At the r2SCAN level, the potassium indium tin oxide K2In2SnO6 (#63) shows a net magnetization of 0.00 μ_B/atom.

At the HSE06 level, the magnesium tin fluoride MgSnF6 (#148) shows a calculated smallest valence-to-conduction band separation at the same k-point of 7.80 eV.

At the the relaxation of a second structure type (r²SCAN) level, half-Heusler LiMgSb (#216) shows a DFT-calculated bandgap Eg of the ZrBeSi-type polymorph of 0.00 eV.

According to r2SCAN, RbAlSiO4 (Pna21) has a G-modulus of 31 GPa and an E of 76 GPa.